Computed values

| compound | symmetry | case | method | remark | result |
|---|---|---|---|---|---|
| 4H-SiC | - | complex of a B substitutional on C and a vanadium substitutional on Si, in its lowest form at each charge | HSE06 | not checked against measurements | hydrostatic strain-induced shift in formation energy for charge state q = 0 at ΔV/V = -1.5% 130 meV; hydrostatic strain-induced shift in formation energy for charge state q = 0 at ΔV/V = +1.5% -129 meV; E_form(ε_biax = -2%) − E_form(ε_biax = 0), (001) plane, q = 0 462 meV; E_form(ε_biax = +2%) − E_form(ε_biax = 0), (001) plane, q = 0 -472 meV; change in defect formation energy at -1% strain under uniaxial stress along [100] for charge state 0, most favorable orientation 89 meV; change in defect formation energy at +1% strain under uniaxial stress along [100] for charge state 0, most favorable orientation -96 meV |
| fluorite CaF2 | - | complex of a Na substitutional on Ca and H at an interstitial site, in its lowest form at each charge | HSE06 | not checked against measurements | hydrostatic strain-induced shift in formation energy for charge state q = 0 at ΔV/V = -1.5% 37 meV; hydrostatic strain-induced shift in formation energy for charge state q = 0 at ΔV/V = +1.5% -41 meV; formation energy relative to the unstrained crystal at -2% biaxial strain in the (001) plane, most stable orientation, defect charge 0 25 meV; formation energy relative to the unstrained crystal at +2% biaxial strain in the (001) plane, most stable orientation, defect charge 0 -164 meV; change in defect formation energy at -1% strain under uniaxial stress along [110] for charge state 0, most favorable orientation -8 meV; change in defect formation energy at +1% strain under uniaxial stress along [110] for charge state 0, most favorable orientation -46 meV |
| monoclinic ZrO2 | P21/c | C on O's site next to Nb on Zr's site, in its lowest form at each charge | HSE06 | not checked against measurements | change in charged-state formation energy at EF = VBM, q = +3, hydrostatic ΔV/V = -1.5% 19 meV; change in charged-state formation energy at EF = VBM, q = +3, hydrostatic ΔV/V = +1.5% -68 meV; change in defect formation energy at -2% biaxial strain in the (001) plane for charge state +3, with the Fermi level at the VBM -229 meV; change in defect formation energy at +2% biaxial strain in the (001) plane for charge state +3, with the Fermi level at the VBM -48 meV; ΔE^f (q = +3, EF = Ev, σ ∥ [100], ε = -1%) -33 meV; ΔE^f (q = +3, EF = Ev, σ ∥ [100], ε = +1%) 19 meV |
| alpha-quartz SiO2 | P3221, No. 154 | complex of a Hf substitutional on Si and K at an interstitial site, in its lowest form at each charge | HSE06 | depends on the cell's size; not checked against measurements | change in charged-state formation energy at EF = VBM, q = +1, hydrostatic ΔV/V = -1.5% 157 meV; change in charged-state formation energy at EF = VBM, q = +1, hydrostatic ΔV/V = +1.5% -141 meV; change in defect formation energy at -2% biaxial strain in the (001) plane for charge state +1, with the Fermi level at the VBM 443 meV; change in defect formation energy at +2% biaxial strain in the (001) plane for charge state +1, with the Fermi level at the VBM -357 meV; change in defect formation energy at -1% strain under uniaxial stress along [100] for charge state +1, most favorable orientation, Fermi level at the VBM 31 meV; change in defect formation energy at +1% strain under uniaxial stress along [100] for charge state +1, most favorable orientation, Fermi level at the VBM -129 meV |
| zinc-blende ZnSe | F-43m | Fe on Zn's site, in its lowest form at each charge | HSE06 | not checked against measurements | change in charged-state formation energy at EF = VBM, q = +1, hydrostatic ΔV/V = -1.5% 21 meV; change in charged-state formation energy at EF = VBM, q = +1, hydrostatic ΔV/V = +1.5% -21 meV; change in defect formation energy at -2% biaxial strain in the (001) plane for charge state +1, with the Fermi level at the VBM 78 meV; change in defect formation energy at +2% biaxial strain in the (001) plane for charge state +1, with the Fermi level at the VBM 70 meV; ΔE^f (q = +1, EF = Ev, σ ∥ [110], ε = -1%) 50 meV; ΔE^f (q = +1, EF = Ev, σ ∥ [110], ε = +1%) 19 meV |
| wurtzite GaN | P63mc | Fe on Ga's site next to a vacancy of Ga, in its lowest form at each charge | HSE06 | the spin is unsure; not checked against measurements | change in charged-state formation energy at EF = VBM, q = +1, hydrostatic ΔV/V = -1.5% 120 meV; change in charged-state formation energy at EF = VBM, q = +1, hydrostatic ΔV/V = +1.5% -133 meV; change in defect formation energy at -2% biaxial strain in the (001) plane for charge state +1, with the Fermi level at the VBM 247 meV; change in defect formation energy at +2% biaxial strain in the (001) plane for charge state +1, with the Fermi level at the VBM -246 meV; change in defect formation energy at -1% strain under uniaxial stress along [100] for charge state +1, most favorable orientation, Fermi level at the VBM 77 meV; change in defect formation energy at +1% strain under uniaxial stress along [100] for charge state +1, most favorable orientation, Fermi level at the VBM -31 meV |
| wurtzite AlN | P63mc | B on Al's site next to Ca on Al's site, in its lowest form at each charge | HSE06 | not checked against measurements | change in charged-state formation energy at EF = VBM, q = +1, hydrostatic ΔV/V = -1.5% 164 meV; change in charged-state formation energy at EF = VBM, q = +1, hydrostatic ΔV/V = +1.5% -166 meV; change in defect formation energy at -2% biaxial strain in the (001) plane for charge state +1, with the Fermi level at the VBM 211 meV; change in defect formation energy at +2% biaxial strain in the (001) plane for charge state +1, with the Fermi level at the VBM -302 meV; change in defect formation energy at -1% strain under uniaxial stress along [100] for charge state +1, most favorable orientation, Fermi level at the VBM -50 meV; change in defect formation energy at +1% strain under uniaxial stress along [100] for charge state +1, most favorable orientation, Fermi level at the VBM -96 meV |
| CuAu-I ordered InGaAs2 | - | Ir substitutional on Ga, an ordered alloy, in its lowest form at each charge | HSE06 | not checked against measurements | change in charged-state formation energy at EF = VBM, q = +1, hydrostatic ΔV/V = -1.5% -16 meV; change in charged-state formation energy at EF = VBM, q = +1, hydrostatic ΔV/V = +1.5% 16 meV; change in defect formation energy at -2% biaxial strain in the (001) plane for charge state +1, with the Fermi level at the VBM 106 meV; change in defect formation energy at +2% biaxial strain in the (001) plane for charge state +1, with the Fermi level at the VBM -62 meV; ΔE_form (-1% strain, uniaxial stress ∥ [100] of tetragonal cell, q = +1, EF at VBM, most stable orientation) 32 meV; ΔE_form (+1% strain, uniaxial stress ∥ [100] of tetragonal cell, q = +1, EF at VBM, most stable orientation) -19 meV |
| zircon-type HfSiO4 | - | Ni substitutional on Hf, in its lowest form at each charge | HSE06 | the supercell may bias an open shell's anisotropy; not checked against measurements | change in charged-state formation energy at EF = VBM, q = -2, hydrostatic ΔV/V = -1.5% 50 meV; change in charged-state formation energy at EF = VBM, q = -2, hydrostatic ΔV/V = +1.5% -72 meV; change in defect formation energy at -2% biaxial strain in the (001) plane for charge state -2, with the Fermi level at the VBM -122 meV; change in defect formation energy at +2% biaxial strain in the (001) plane for charge state -2, with the Fermi level at the VBM -47 meV; change in defect formation energy at -1% strain under uniaxial stress along [100] for charge state -2, most favorable orientation, Fermi level at the VBM -22 meV; change in defect formation energy at +1% strain under uniaxial stress along [100] for charge state -2, most favorable orientation, Fermi level at the VBM -7 meV |
| alpha-Al2O3 | - | complex of a Hf substitutional on Al and a Zr substitutional on Al, in its lowest form at each charge | HSE06 | the supercell may bias an open shell's anisotropy; not checked against measurements | change in charged-state formation energy at EF = VBM, q = +1, hydrostatic ΔV/V = -1.5% 532 meV; change in charged-state formation energy at EF = VBM, q = +1, hydrostatic ΔV/V = +1.5% -513 meV; change in defect formation energy at -2% biaxial strain in the (001) plane for charge state +1, with the Fermi level at the VBM 1393 meV; change in defect formation energy at +2% biaxial strain in the (001) plane for charge state +1, with the Fermi level at the VBM -1097 meV; change in defect formation energy at -1% strain under uniaxial stress along [100] for charge state +1, most favorable orientation, Fermi level at the VBM 239 meV; change in defect formation energy at +1% strain under uniaxial stress along [100] for charge state +1, most favorable orientation, Fermi level at the VBM -197 meV |
| A-La2O3 | - | complex of a Si substitutional on La and a Zr substitutional on La, in its lowest form at each charge | HSE06 | not checked against measurements | change in charged-state formation energy at EF = VBM, q = +2, hydrostatic ΔV/V = -1.5% -71 meV; change in charged-state formation energy at EF = VBM, q = +2, hydrostatic ΔV/V = +1.5% 36 meV; change in defect formation energy at -2% biaxial strain in the (001) plane for charge state +2, with the Fermi level at the VBM -828 meV; change in defect formation energy at +2% biaxial strain in the (001) plane for charge state +2, with the Fermi level at the VBM 750 meV; change in defect formation energy at -1% strain under uniaxial stress along [100] for charge state +2, most favorable orientation, Fermi level at the VBM -5 meV; change in defect formation energy at +1% strain under uniaxial stress along [100] for charge state +2, most favorable orientation, Fermi level at the VBM 84 meV |
| monoclinic HfO2 | P21/c, No. 14 | complex of a Ta substitutional on Hf and an Y substitutional on Hf, in its lowest form at each charge | HSE06 | the supercell may bias an open shell's anisotropy; not checked against measurements | change in charged-state formation energy at EF = VBM, q = +1, hydrostatic ΔV/V = -1.5% 53 meV; change in charged-state formation energy at EF = VBM, q = +1, hydrostatic ΔV/V = +1.5% -79 meV; change in defect formation energy at -2% biaxial strain in the (001) plane for charge state +1, with the Fermi level at the VBM 67 meV; change in defect formation energy at +2% biaxial strain in the (001) plane for charge state +1, with the Fermi level at the VBM -146 meV; ΔE^f (q = +1, EF = Ev, σ ∥ [100], ε = -1%) 8 meV; ΔE^f (q = +1, EF = Ev, σ ∥ [100], ε = +1%) -17 meV |
| zinc-blende GaAs | - | complex of a Si substitutional on Ga and a vacant Ga site, in its lowest form at each charge | HSE06 | - | change in charged-state formation energy at EF = VBM, q = -2, hydrostatic ΔV/V = -1.5% -139 meV; change in charged-state formation energy at EF = VBM, q = -2, hydrostatic ΔV/V = +1.5% 120 meV; ΔEf at -2% biaxial strain in the (001) plane, lowest-energy defect orientation, q = -2, EF = E_VBM -415 meV; ΔEf at +2% biaxial strain in the (001) plane, lowest-energy defect orientation, q = -2, EF = E_VBM -147 meV; change in defect formation energy at -1% strain under uniaxial stress along [110] for charge state -2, most favorable orientation, Fermi level at the VBM -176 meV; change in defect formation energy at +1% strain under uniaxial stress along [110] for charge state -2, most favorable orientation, Fermi level at the VBM -38 meV |
| cubic BAs | F-43m, No. 216 | complex of a Si substitutional on B and a Si substitutional on B, in its lowest form at each charge | HSE06 | not checked against measurements | hydrostatic strain-induced shift in formation energy for charge state q = 0 at ΔV/V = -1.5% 354 meV; hydrostatic strain-induced shift in formation energy for charge state q = 0 at ΔV/V = +1.5% -345 meV; formation energy relative to the unstrained crystal at -2% biaxial strain in the (001) plane, most stable orientation, defect charge 0 535 meV; formation energy relative to the unstrained crystal at +2% biaxial strain in the (001) plane, most stable orientation, defect charge 0 -792 meV; change in defect formation energy at -1% strain under uniaxial stress along [110] for charge state 0, most favorable orientation 73 meV; change in defect formation energy at +1% strain under uniaxial stress along [110] for charge state 0, most favorable orientation -203 meV |
| rutile SnO2 | P42/mnm, No. 136 | Rh substitutional on Sn, in its lowest form at each charge | HSE06 | the supercell may bias an open shell's anisotropy; not checked against measurements | change in charged-state formation energy at EF = VBM, q = +1, hydrostatic ΔV/V = -1.5% -117 meV; change in charged-state formation energy at EF = VBM, q = +1, hydrostatic ΔV/V = +1.5% 109 meV; change in defect formation energy at -2% biaxial strain in the (001) plane for charge state +1, with the Fermi level at the VBM -236 meV; change in defect formation energy at +2% biaxial strain in the (001) plane for charge state +1, with the Fermi level at the VBM 171 meV; ΔE^f (q = +1, EF = Ev, σ ∥ [100], ε = -1%) -24 meV; ΔE^f (q = +1, EF = Ev, σ ∥ [100], ε = +1%) 19 meV |
| rhombohedral LaAlO3 | R-3c, No. 167 | complex of a Hf substitutional on Al and a vacant Al site, in its lowest form at each charge | HSE06 | rough, as the host's stress is far from linear; not checked against measurements | change in charged-state formation energy at EF = VBM, q = -2, hydrostatic ΔV/V = -1.5% 450 meV; change in charged-state formation energy at EF = VBM, q = -2, hydrostatic ΔV/V = +1.5% -449 meV; change in defect formation energy at +2% biaxial strain in the (001) plane for charge state -2, with the Fermi level at the VBM -1200 meV; change in defect formation energy at -1% strain under uniaxial stress along [100] for charge state -2, most favorable orientation, Fermi level at the VBM -56 meV; change in defect formation energy at +1% strain under uniaxial stress along [100] for charge state -2, most favorable orientation, Fermi level at the VBM -181 meV |
| HfZrO4 | Pc | Ta on Hf's site next to a vacancy of Hf, an ordered alloy, in its lowest form at each charge | HSE06 | not checked against measurements | change in charged-state formation energy at EF = VBM, q = -1, hydrostatic ΔV/V = -1.5% -12 meV; change in charged-state formation energy at EF = VBM, q = -1, hydrostatic ΔV/V = +1.5% -6 meV; change in defect formation energy at -2% biaxial strain in the (001) plane for charge state -1, with the Fermi level at the VBM -303 meV; change in defect formation energy at +2% biaxial strain in the (001) plane for charge state -1, with the Fermi level at the VBM 102 meV; ΔE^f (q = -1, EF = Ev, σ ∥ [100], ε = -1%) -91 meV; ΔE^f (q = -1, EF = Ev, σ ∥ [100], ε = +1%) 74 meV |
| beta-Si3N4 | - | Fe at an interstitial site, in its lowest form at each charge | HSE06 | the supercell may bias an open shell's anisotropy; not checked against measurements | hydrostatic strain-induced shift in formation energy for charge state q = 0 at ΔV/V = -1.5% 33 meV; hydrostatic strain-induced shift in formation energy for charge state q = 0 at ΔV/V = +1.5% -31 meV; E_form(ε_biax = -2%) − E_form(ε_biax = 0), (001) plane, q = 0 -78 meV; E_form(ε_biax = +2%) − E_form(ε_biax = 0), (001) plane, q = 0 54 meV; change in defect formation energy at -1% strain under uniaxial stress along [100] for charge state 0, most favorable orientation -14 meV; change in defect formation energy at +1% strain under uniaxial stress along [100] for charge state 0, most favorable orientation 6 meV |
| diamond cubic Si | - | complex of a substitutional Bi dopant and a substitutional Zn dopant, in its lowest form at each charge | HSE06 | - | hydrostatic strain-induced shift in formation energy for charge state q = 0 at ΔV/V = -1.5% 158 meV; hydrostatic strain-induced shift in formation energy for charge state q = 0 at ΔV/V = +1.5% -156 meV; formation energy relative to the unstrained crystal at -2% biaxial strain in the (001) plane, most stable orientation, defect charge 0 184 meV; formation energy relative to the unstrained crystal at +2% biaxial strain in the (001) plane, most stable orientation, defect charge 0 -329 meV; change in defect formation energy at -1% strain under uniaxial stress along [110] for charge state 0, most favorable orientation 23 meV; change in defect formation energy at +1% strain under uniaxial stress along [110] for charge state 0, most favorable orientation -96 meV |
| sinoite (Si2N2O) | - | complex of a C substitutional on N and a P substitutional on Si, in its lowest form at each charge | HSE06 | the supercell may bias an open shell's anisotropy; not checked against measurements | change in charged-state formation energy at EF = VBM, q = +1, hydrostatic ΔV/V = -1.5% -34 meV; change in charged-state formation energy at EF = VBM, q = +1, hydrostatic ΔV/V = +1.5% 22 meV; change in defect formation energy at -2% biaxial strain in the (001) plane for charge state +1, with the Fermi level at the VBM -164 meV; change in defect formation energy at +2% biaxial strain in the (001) plane for charge state +1, with the Fermi level at the VBM 72 meV; ΔE^f (q = +1, EF = Ev, σ ∥ [100], ε = -1%) -53 meV; ΔE^f (q = +1, EF = Ev, σ ∥ [100], ε = +1%) 51 meV |
| zinc-blende GaSb | F-43m | Mn on Ga's site, in its lowest form at each charge | HSE06 | not checked against measurements | change in charged-state formation energy at EF = VBM, q = -1, hydrostatic ΔV/V = -1.5% 26 meV; change in charged-state formation energy at EF = VBM, q = -1, hydrostatic ΔV/V = +1.5% -26 meV; change in defect formation energy at -2% biaxial strain in the (001) plane for charge state -1, with the Fermi level at the VBM -52 meV; change in defect formation energy at +2% biaxial strain in the (001) plane for charge state -1, with the Fermi level at the VBM -190 meV; ΔE^f (q = -1, EF = Ev, σ ∥ [110], ε = -1%) -52 meV; ΔE^f (q = -1, EF = Ev, σ ∥ [110], ε = +1%) -45 meV |
| sphalerite-type CdTe | - | Cu substitutional on Cd, in its lowest form at each charge | HSE06 | not checked against measurements | hydrostatic strain-induced shift in formation energy for charge state q = 0 at ΔV/V = -1.5% -82 meV; hydrostatic strain-induced shift in formation energy for charge state q = 0 at ΔV/V = +1.5% 77 meV; formation energy relative to the unstrained crystal at -2% biaxial strain in the (001) plane, most stable orientation, defect charge 0 -121 meV; formation energy relative to the unstrained crystal at +2% biaxial strain in the (001) plane, most stable orientation, defect charge 0 -3 meV; change in defect formation energy at -1% strain under uniaxial stress along [110] for charge state 0, most favorable orientation -46 meV; change in defect formation energy at +1% strain under uniaxial stress along [110] for charge state 0, most favorable orientation -1 meV |
| c-BN | - | complex of a Mg substitutional on B and a vacant N site, in its lowest form at each charge | HSE06 | not checked against measurements | hydrostatic strain-induced shift in formation energy for charge state q = 0 at ΔV/V = -1.5% 217 meV; hydrostatic strain-induced shift in formation energy for charge state q = 0 at ΔV/V = +1.5% -222 meV; formation energy relative to the unstrained crystal at -2% biaxial strain in the (001) plane, most stable orientation, defect charge 0 395 meV; formation energy relative to the unstrained crystal at +2% biaxial strain in the (001) plane, most stable orientation, defect charge 0 -508 meV; change in defect formation energy at -1% strain under uniaxial stress along [110] for charge state 0, most favorable orientation 98 meV; change in defect formation energy at +1% strain under uniaxial stress along [110] for charge state 0, most favorable orientation -140 meV |
| zinc-blende AlAs | - | complex of a vacant Al site and H at an interstitial site, in its lowest form at each charge | HSE06 | the spin is unsure; not checked against measurements | hydrostatic strain-induced shift in formation energy for charge state q = 0 at ΔV/V = -1.5% -18 meV; hydrostatic strain-induced shift in formation energy for charge state q = 0 at ΔV/V = +1.5% 1 meV; formation energy relative to the unstrained crystal at -2% biaxial strain in the (001) plane, most stable orientation, defect charge 0 -97 meV; formation energy relative to the unstrained crystal at +2% biaxial strain in the (001) plane, most stable orientation, defect charge 0 -67 meV; change in defect formation energy at -1% strain under uniaxial stress along [110] for charge state 0, most favorable orientation -33 meV; change in defect formation energy at +1% strain under uniaxial stress along [110] for charge state 0, most favorable orientation -26 meV |